Cs₂PtH₄ (space group P4₂/mnm)
functional: r2SCAN
volume: 24.1 Å³/atom